{"compound": "gaseous AlFI2⁺", "system": "doublet, cation of: fluorodiiodoaluminium", "method": "ωB97X-D3(BJ)", "zero-point energy [eV]": 0.123}
{"compound": "gaseous Si(SH)3⁻", "system": "singlet, anion of: tris(sulfanyl)silicon", "method": "ωB97X-D3(BJ)", "zero-point energy [eV]": 0.789, "lowest harmonic wavenumber [cm-1]": 130, "highest harmonic wavenumber [cm-1]": 2737}
{"compound": "gaseous CF3CH2I⁺", "system": "doublet, cation of: 1,1,1-trifluoro-2-iodoethane", "method": "ωB97X-D3(BJ)", "zero-point energy [eV]": 1.144, "lowest harmonic wavenumber [cm-1]": 76, "highest harmonic wavenumber [cm-1]": 3143}
{"compound": "gaseous PdMe⁻", "system": "singlet, anion of: methylpalladium", "method": "ωB97X-D3(BJ)", "zero-point energy [eV]": 0.916, "lowest harmonic wavenumber [cm-1]": 497, "highest harmonic wavenumber [cm-1]": 3047}
{"compound": "gaseous AuF2⁺", "system": "triplet, cation of: gold difluoride", "method": "ωB97X-D3(BJ)", "zero-point energy [eV]": 0.098}
{"compound": "gaseous Si(GeH3)F3⁻", "system": "doublet, anion of: trifluoro(germyl)silane", "method": "ωB97X-D3(BJ)", "zero-point energy [eV]": 0.811, "lowest harmonic wavenumber [cm-1]": 106, "highest harmonic wavenumber [cm-1]": 2031}
{"compound": "gaseous Te(tBu)F⁻", "system": "doublet, anion of: (tert-butyl)fluorotellurium", "method": "ωB97X-D3(BJ)", "zero-point energy [eV]": 3.334}
{"compound": "gaseous ZrCl2(OtBu)", "system": "name: (tert-butoxo)dichlorozirconium", "method": "ωB97X-D3(BJ)", "zero-point energy [eV]": 3.494}
{"compound": "gaseous Hf(OtBu)3⁺", "system": "singlet, cation of: tris(tert-butoxo)hafnium", "method": "ωB97X-D3(BJ)", "zero-point energy [eV]": 10.328}
{"compound": "gaseous Cu(acac)(N2)⁻", "system": "doublet, anion of: (acetylacetonato)(dinitrogen)copper", "method": "ωB97X-D3(BJ)", "remark": "the ion is at best metastable", "zero-point energy [eV]": 3.206}
{"compound": "gaseous HOF", "system": "name: hypofluorous acid", "method": "ωB97X-D3(BJ)", "zero-point energy [eV]": 0.388}
{"compound": "gaseous AsPhCl2", "system": "name: dichloro(phenyl)arsine", "method": "ωB97X-D3(BJ)", "zero-point energy [eV]": 2.576}
{"compound": "gaseous Nb(NEt2)", "system": "name: (diethylamido)niobium", "method": "ωB97X-D3(BJ)", "zero-point energy [eV]": 3.774}
{"compound": "gaseous AlH2(NMe2)⁻", "system": "doublet, anion of: (dimethylamido)dihydridoaluminium", "method": "ωB97X-D3(BJ)", "remark": "the ion is at best metastable", "zero-point energy [eV]": 2.539}
{"compound": "gaseous SiH2(iBu)⁺", "system": "singlet, cation of: dihydrido(isobutyl)silicon", "method": "ωB97X-D3(BJ)", "zero-point energy [eV]": 3.783}
{"compound": "gaseous WHCl⁺", "system": "quartet, cation of: chlorohydridotungsten", "method": "ωB97X-D3(BJ)", "zero-point energy [eV]": 0.189}